Computed values

- In4PSb3 (R3m), (11-20) surface, 9.0 Å film: DFT-PBEsol electron affinity 3.89 eV
- Si<sub>8</sub>C<sub>6</sub>SnGe (Pm, monoclinic): DFT-r2SCAN density of states within about 0.4 eV of the Fermi level 0.137 states/eV per atom
- CuMoTiZr (F-43m, cubic): DFT-r2SCAN lattice constant a 6.403 Å
- PdMoTi<sub>2</sub> (Fm-3m, cubic), neutral Pd vacancy, periodic cell with 32 atoms: r2SCAN+SOC density of states within about 0.4 eV of the Fermi level 0.591 states/eV per atom
- Ge4SeSTe2, sheet: DFT-PBEsol mean distance to the nearest neighbour 2.535 Å, height between the outermost atoms 2.909 Å, lattice constant a 8.378 Å, lattice constant b 16.07 Å, mean distance from Se to its 3 nearest neighbours 2.640 Å, mean distance from S to its 3 nearest neighbours 2.470 Å
- BiZr<sub>6</sub>Sb (Pm-3, cubic), neutral Sb vacancy, relative to the pure elements, supercell of 32 atoms: DFT (LDA) (remark: doubtful: it includes the strain energy of another functional's geometry) formation energy 4.69 eV
- MnAuCs<sub>2</sub>Br<sub>6</sub>(100) surface (I4/mmm, tetragonal), 7.7 Å thick: DFT-HSE06 surface energy 0.08 J/m2
- TaVCSe<sub>2</sub>, Se-site Br (next to 3 Ta) in a sheet, 12.5% Br-doped: DFT-HSE06 density of states within about 0.4 eV of the Fermi level 0.218 states/eV per atom
- LaNiAl (P21/c), Cd substituting for Al, 1 in 8: PET-OMat-S (machine-learned potential) substitution energy 0.76 eV
- Ga<sub>3</sub>N<sub>2</sub>P (Imm2, orthorhombic): DFT-PBEsol density of states within about 0.4 eV of the Fermi level 0.029 states/eV per atom
- Ga<sub>2</sub>Co<sub>4</sub>Mn<sub>2</sub>C (I4/mmm, tetragonal): PBEsol+DMFT largest lasting moment of a d shell in the paramagnet 2.488 μB, largest instantaneous moment of a d shell 2.923 μB
- Ta<sub>4</sub>SrO<sub>11</sub> (P6<sub>3</sub>22, hexagonal), Ta-site Ca (site 2 of 2), site fraction 1/8: PBEsol+SOC net spin moment of the cell 2.973 μB, largest spin moment on one atom 0.402 μB, largest orbital moment on one atom, in size 0.006 μB
- Cu<sub>3</sub>Ba<sub>2</sub>O<sub>5</sub>(100) surface (Cmmm, orthorhombic), 4.0 Å thick: DFT-PBEsol surface energy 0.78 J/m2
- AlCu<sub>2</sub>Ba(10-10) surface (R-3m, rhombohedral), 3.7 Å thick: HSEsol density of states within about 0.2 eV of the Fermi level 0.506 states/eV per atom
- cadmium indium oxide (I4<sub>1</sub>/amd, tetragonal), Cd-site Na, site fraction 1/4: DFT-r2SCAN lattice constant a 6.492 Å, lattice constant c 9.274 Å, mean distance from the doped site to its 4 nearest neighbours 2.250 Å, change in volume per atom 0.351 %
- Cu6InGa (P-6m2), neutral Cu vacancy (site 2 of 2), 24-atom cell, from the pure elements: MACE-MPA-0 (machine-learned potential) formation energy 0.50 eV
- Ag5Cu4 (R3): HSE12s density of states within about 0.4 eV of the Fermi level 0.236 states/eV per atom
- WVTi(100) surface (P4/nmm, tetragonal), 10.8 Å thick: r2SCAN+SOC (remark: doubtful: it includes the strain energy of another functional's geometry) surface energy 2.65 J/m2
- Ga<sub>7</sub>InTe<sub>2</sub>Se<sub>6</sub> (P3m1, trigonal), neutral H interstitial, relative to the pure elements, supercell of 48 atoms: DFT (LDA) (remark: doubtful: it includes the strain energy of another functional's geometry) formation energy 1.29 eV
- PtY<sub>2</sub>Si<sub>3</sub> (P6/mmm, hexagonal), Si-site Zn, site fraction 1/12: r2SCAN+SOC substitution energy 0.74 eV
- 2H-copper aluminum dioxide (P6<sub>3</sub>/mmc, hexagonal): BEEF-vdW computed widest gap near the Fermi level 2.072 eV, computed gap between filled and empty levels 2.072 eV
- SrRh2P2 (I4/mmm), As substituting for P, 1 in 10: r2SCAN+SOC density of states within about 0.4 eV of the Fermi level 0.619 states/eV per atom
- CuAsF5 (C2/c), Cl substituting for F (next to 1 As), 1 in 20: HSE06+D3(BJ) (remark: not the ground state; doubtful) computed widest gap near the Fermi level 4.048 eV
- two-layer pseudowollastonite (monocalcium silicate), Ca-site Cu (site 2 of 2), site fraction 1/6: DFT-r2SCAN lattice constant a 11.85 Å, lattice constant b 6.819 Å, lattice constant c 10.48 Å, change in volume per atom -0.598 %
- barytocalcite BaCaC2O6(010) slab, thickness t = 7.8 Å: r2SCAN+D3(BJ)-ATM computed band gap 4.61 eV
- Ni<sub>7</sub>Pd<sub>3</sub>Fe<sub>2</sub> (Cmmm, orthorhombic): DFT-HSE06 net magnetic moment 1.15 μB/atom
- GaIrYLa(010) surface (Amm2, orthorhombic), 4.2 Å thick: r2SCAN+SOC surface energy 0.87 J/m2
- Sr<sub>6</sub>TeS<sub>4</sub>Se (C2/m, monoclinic): DFT-HSE06 density 4.008 g/cm³, mean distance to the nearest neighbour 3.013 Å, lattice constant a 7.596 Å, lattice constant b 13.14 Å, lattice constant c 7.592 Å, β of the conventional cell 109.8 °
- In<sub>3</sub>P<sub>2</sub>As (Pmm2, orthorhombic): DFT-HSE06 computed widest gap near the Fermi level 1.028 eV, computed gap between filled and empty levels 1.028 eV
- Li2CaAg2P2 (R-3m), (10-11) surface, 3.6 Å film: HSE12 computed band gap 0.74 eV
- ScNb2O6 (P21/c): SevenNet-l3i5 (machine-learned potential) lowest optical phonon at the zone centre (negative if imaginary) 30.36 cm⁻¹
- Al<sub>8</sub>Rh<sub>2</sub>Fe(001) surface (Immm, orthorhombic), 16.0 Å thick: DFT-PBEsol (remark: not the ground state) density of states within about 0.2 eV of the Fermi level 0.287 states/eV per atom, spin polarisation near the Fermi level 11.02 %, largest spin moment on one atom 0.837 μB